Simulation summary

- SiO2 (amorphous, dried, strained exposed Si, 1.4 free OH/nm²), reaction PH3 → PH2* + H* (with the H going to the surface's O, opening one of the surface's Si-O bonds), 1.45 nm² cell: r2SCAN+rVV10 (remark: one patch of a glass that a learned potential made; the slab has a lower form) Bader charge of the reacting O atom at the transition state -1.53 e, Bader charge of the reacting Si atom at the transition state 3.20 e, Bader charge of the reacting P atom at the transition state 0.98 e, Bader charge of the reacting H atom at the transition state 0.06 e